Calculated properties

Calculations on the reaction cyclo[CH(SiH3)CHCHCHCH]* → cyclo[CH(SiH2)CHCHCHCH]* + H* on Si-terminated ZrSi2(021) (axes c < a < b) with RPBE//rev-vdW-DF2 (remark: the barrier may be too low, as DFT didn't follow the whole path) yield an Ea from the adsorbed reactant of 0.69 eV and an Ea,app (from the gas-phase reactant) of 0.68 eV. Calculations on SiC in F-43m (sheared along [1-10] on (110), cell otherwise free to relax) with r²SCAN yield an interatomic distance of the most elongated Si-C neighbor pair at 38.5% applied shear strain of 1.935 Å, an interatomic distance of the most elongated Si-C neighbor pair at 42% applied shear strain of 1.943 Å, an interatomic distance of the most elongated Si-C neighbor pair at 45.5% applied shear strain of 1.951 Å, an interatomic distance of the most elongated Si-C neighbor pair at 49% applied shear strain of 1.958 Å, an interatomic distance of the most elongated Si-C neighbor pair at 52.5% applied shear strain of 1.965 Å and an interatomic distance of the most elongated Si-C neighbor pair at 56% applied shear strain of 1.966 Å.